DFT results

CCF₂* dissociation into CF₂* and C* on Rh(100) was studied in rev-vdW-DF2 (remark: this method missed its lab check), where its reaction barrier measured from the adsorbed reactant equals 0.99 eV. IrF₂* → IrF* + F* on Ir(100) was studied in optB88-vdW//rev-vdW-DF2 (remark: the same calculation in rev-vdW-DF2 missed its lab check), where its reaction barrier measured from the adsorbed reactant equals 0.12 eV. the reaction Ru(cymene)(tmm)* → Ru(CH2C(CH)CH2)(cymene)* + H* on Ru(0001) precovered with 7.5 NH per nm² (1.59 nm² cell, cymene: p-cymene, tmm: trimethylenemethane) was studied in r²SCAN+rVV10//rev-vdW-DF2 (remark: the same calculation in rev-vdW-DF2 missed its lab check on clean surfaces' barriers; the layer has a lower arrangement that the search missed), where its reaction barrier measured from the adsorbed reactant equals 0.78 eV. Within rev-vdW-DF2, N₂H₄* → NH₂NH* + H* on Cp-precovered Mo(321) (2.4 Cp/nm²) (1.67 nm² cell) (remark: this method missed its lab check on clean surfaces' barriers; the layer has a lower arrangement that the search missed) is found to have a reaction barrier measured from the adsorbed reactant of 0.39 eV and an ETS − E(separately adsorbed products) of 1.26 eV. the reaction Ru(CO)3* → Ru(CO)2* + CO* on Al/Ru-terminated RuAl(110) was studied in rev-vdW-DF2 (remark: this method missed its lab check), where its reaction barrier measured from the adsorbed reactant equals 0.09 eV. Within optB88-vdW//rev-vdW-DF2, the reaction Co(EtCp)2* → Co(cyclo[C(CHCH3)CHCHCHCH])(EtCp)* + H* on Si-terminated CoSi2(111) precovered with 5.4 Cl per nm² (1.49 nm² cell) (remark: the same calculation in rev-vdW-DF2 missed its lab check on clean surfaces' barriers; includes a transfer of charge that depends on the cell, and is probably overstated) is found to have a reaction barrier measured from the adsorbed reactant of 1.34 eV.